DFT results

When CdAl₄SbAs₃Se (#6) (+1.5% (100) biaxial strain) is calculated with HSE06, the cell volume per atom is 25.6 Å³ per atom.
We ran PET-MAD-S 1.6 (machine-learned potential) on Y₂Cu₄As₅ (yttrium copper arsenide) (#139) and found that its cell volume per atom is 17.7 Å³ per atom.
When InBi₄Se₇ (indium bismuth selenide) (#164) is calculated with GFN1-xTB (tight binding), the cell volume per atom is 25.4 Å³ per atom.
When LiNbO3-type ZnTiO3 (R3c) is calculated with HSE06, the cell volume per atom is 10.3 Å³ per atom.
When In₃GaAl₃P₇ (indium gallium aluminum phosphide) (#160) is calculated with MACE-MPA-0 (machine-learned potential), the cell volume per atom is 23.2 Å³ per atom.
When HfTa₂SnSe₈ (hafnium tantalum tin selenide) (#10) is calculated with r2SCAN+rVV10, the cell volume per atom is 24.8 Å³ per atom.
We ran PBEsol on intermetallic AgAuAl (#42) and found that its cell volume per atom is 16.1 Å³ per atom.
We ran MACE-MPA-0+D3(BJ) (machine-learned potential) on C₃H₃BrN₂O₃ (#11) and found that its cell volume per atom is 13.2 Å³ per atom.
When Fe₆C₃N₂ (#166) (pressure: 6 GPa) is calculated with PET-OMat-S (machine-learned potential), the cell volume per atom is 9.2 Å³ per atom.
When LiCd2InSe4 (I-42m) is calculated with MS0, the cell volume per atom is 27.6 Å³ per atom.
When TiPtNiGa (F-43m) is calculated with AM05, the cell volume per atom is 13.7 Å³ per atom.
We ran r2SCAN on intermetallic TiNi₅ (#65) (+0.75% (001) biaxial strain) and found that its cell volume per atom is 11.1 Å³ per atom.